[r2SCAN+rVV10] I-covered Al(110) at a coverage of 1.1 I atoms/nm², starting from the clean surface, reaction 1/2 I2(g) → I(surface), 0.90 nm² supercell (remark: this method missed its lab check): mean energy of reaction for building up this coverage from zero = -1.74 eV
[RPBE//r2SCAN+rVV10] restructured bare (001) surface of monoclinic HfO₂ following exchange of 5.7 oxygen atoms per nm² for 2 Cl apiece, reaction O(surface) + Cl2(g) → 2 Cl(surface) + 1/2 O2(g), 1.05 nm² supercell (remark: not checked against measurements; a rebuilt layer, which a real surface needn't reach): mean energy of reaction for building up this coverage from zero = -0.17 eV